DFT results

Ba₂NH (space group P3̄m1, no. 164) | TM | theoretical band gap 1.52 eV
MgScZr₂ (space group P4mm, no. 99) | HSE03 | theoretical band gap 0.00 eV
Na₂CdBr₄ (space group Cmmm, no. 65) | HSE06 | theoretical band gap 4.21 eV
Ta3NbSe8 (space group P-3m1) | HSE06+D3(BJ) | theoretical band gap 0.00 eV
La4Ag3Cu (space group P4/mmm) | vdW-DF-C09 | theoretical band gap 0.00 eV
La₂GaAl₂Ge (space group P6̄m2, no. 187) | r2SCAN | theoretical band gap 0.00 eV
V₂Mo, (110)-cut slab, thickness ≈ 11 Å | HSE12s | theoretical band gap 0.00 eV
LiBeAs (space group P63mc), (11-20) surface, 3.8 Å film | HISS | theoretical band gap 1.96 eV
HfFeB₄ (space group Cmmm, no. 65) | WC | theoretical band gap 0.00 eV
AgInSeTe (space group Cc, no. 9) | sX-LDA | theoretical band gap 0.76 eV
CrTiCN (space group P4mm), (110) surface, 10.4 Å film | HSEsol | theoretical band gap 0.00 eV
Ca₆Cu₂Au (space group P3̄1m, no. 162) | OFR2 | theoretical band gap 0.00 eV
ZrGe₂O₆, (101̄1)-cut slab, ~12 Å thick, indexed on the ordered crystal's axes, outermost O replaced by Se | HSEsol+SOC | theoretical band gap 3.44 eV
SnSi3O8 (space group P3m1) | MS2 | theoretical band gap 3.47 eV
CaI₂ (space group R3̄m, no. 166), isolated sheet, 2-layer slab | HSEsol | theoretical band gap 4.87 eV; vs measured: bulk CaI2 (P-3m1): band gap = 6.0 eV
Mg₂Hg₂Te₃Se (space group Pm, no. 6) | LMBJ | theoretical band gap 1.16 eV